Simulation summary

At the r²SCAN+rVV10 level, yttrium-doped ZrO2 in the polar Pca2_1 phase, Y on 12.5% of cation sites with compensating V_O on 3.12% of O sites (Zr28Y4O62 SQS supercell, one configuration, matched to the polar phase's (111) plane at +2% biaxial strain, own lowest-energy orientation) (remark: not checked against measurements; the polar phase is strongly distorted; a more distorted form of the stress-free polar phase is lower; the best-oriented polar phase is strongly distorted) shows a relative energy with respect to the ferroelectric Pca2_1 film of 0.0 meV per formula unit.
At the HSE06 on r²SCAN+rVV10 geometries level, scandium-doped HfO2 in the polar Pca2_1 phase, Sc on 6.25% of cation sites with compensating V_O on 1.56% of O sites (Hf30Sc2O63 SQS supercell, one configuration, matched to the polar phase's (111) plane at -2% biaxial strain, own lowest-energy orientation) (remark: not checked against measurements) shows a relative energy with respect to the ferroelectric Pca2_1 film of -1.4 meV per formula unit.
According to r²SCAN+rVV10, antipolar orthorhombic (Pbca) Hf0.5Zr0.5O2 with Sr on 3.12% of the cation sites and compensating vacancies on 1.56% of the O sites (clamped to the polar phase's (001) plane at +3% biaxial strain, in its own lowest orientation, one quasi-random Zr16Hf15SrO63 cell) (remark: not checked against measurements) has a relative energy with respect to the ferroelectric Pca2_1 film of -36.5 meV per formula unit.
According to LDA, Zn-doped tetragonal (P42/nmc) Hf0.5Zr0.5O2 with Zn on 3.12% of cation sites and compensating vacancies on 1.56% of O sites (Zr16Hf15ZnO63 SQS supercell, one configuration, matched to the polar phase's (001) plane at +2% biaxial strain, own lowest-energy orientation) (remark: the same calculation in r2SCAN+rVV10 missed its lab check; the tetragonal cell is distorted, and is tetragonal only on average) has a relative energy with respect to the ferroelectric Pca2_1 film of 35.8 meV per formula unit.
According to GGA-PBEsol, Nd-doped tetragonal (P42/nmc) ZrO2 with Nd on 6.25% of cation sites and compensating vacancies on 1.56% of O sites (Zr30Nd2O63 SQS supercell, one configuration, matched to the polar phase's (111) plane at -2% biaxial strain, own lowest-energy orientation) (remark: the same calculation in r2SCAN+rVV10 missed its lab check) has a relative energy with respect to the ferroelectric Pca2_1 film of -15.2 meV per formula unit.
At the r²SCAN level, gadolinium-doped HfO2 in the polar Pca2_1 phase, Gd on 6.25% of cation sites with compensating V_O on 1.56% of O sites (Hf30Gd2O63 SQS supercell, one configuration, matched to the polar phase's (111) plane at +1% biaxial strain, own lowest-energy orientation) (remark: not checked against measurements) shows a relative energy with respect to the ferroelectric Pca2_1 film of 0.0 meV per formula unit.
At the r²SCAN level, lutetium-doped ZrO2 in the polar Pca2_1 phase, Lu on 6.25% of cation sites with compensating V_O on 1.56% of O sites (Zr30Lu2O63 SQS supercell, one configuration, matched to the polar phase's (001) plane at -2% biaxial strain, own lowest-energy orientation) (remark: not checked against measurements) shows a relative energy with respect to the ferroelectric Pca2_1 film of -23.8 meV per formula unit.
At the GGA-PBEsol level, non-polar orthorhombic (Pbcn) HfO2 with Ti on 6.25% of the cation sites (clamped to the polar phase's (001) plane at +1% biaxial strain, in its own lowest orientation, one quasi-random Hf30Ti2O64 cell) (remark: not checked against measurements) shows a relative energy with respect to the ferroelectric Pca2_1 film of 84.0 meV per formula unit.
According to GGA-PBEsol, monoclinic ZrO2, space group P21/c, doped with erbium (6.25% of cation sites) and containing 1.56% compensating oxygen vacancies (Zr30Er2O63 SQS supercell, one configuration, matched to the polar phase's (001) plane at 0% biaxial strain, own lowest-energy orientation) (remark: not checked against measurements) has a relative energy with respect to the ferroelectric Pca2_1 film of -36.9 meV per formula unit.
At the r²SCAN+rVV10 level, yttrium-doped Hf0.5Zr0.5O2 in the polar Pca2_1 phase, Y on 12.5% of cation sites with compensating V_O on 3.12% of O sites (Hf14Zr14Y4O62 SQS supercell, one configuration, matched to the polar phase's (001) plane at -2% biaxial strain, own lowest-energy orientation) (remark: not checked against measurements) shows a relative energy with respect to the ferroelectric Pca2_1 film of -25.0 meV per formula unit.
At the GGA-PBEsol level, centrosymmetric orthorhombic (Pbcn) HfO2 with Ce dopants on 6.25% of the metal sites (Hf30Ce2O64 SQS supercell, one configuration, matched to the polar phase's (001) plane at +1% biaxial strain, own lowest-energy orientation) (remark: not checked against measurements) shows a relative energy with respect to the ferroelectric Pca2_1 film of 95.4 meV per formula unit.
According to r²SCAN, tetragonal (P42/nmc) ZrO2 with uncompensated vacancies on 3.12% of the O sites (clamped to the polar phase's (111) plane at 0% biaxial strain, in its own lowest orientation, Zr32O62 cell) (remark: the same calculation in r2SCAN+rVV10 missed its lab check) has a relative energy with respect to the ferroelectric Pca2_1 film of 23.2 meV per formula unit.